surface reaction BF3_ads → BF2_ads + F_ads on single-crystal Ir(111); RPBE//rev-vdW-DF2 (remark: the reactant is unbound in this method, so this means little); activation barrier relative to the adsorbed reactant 1.14 eV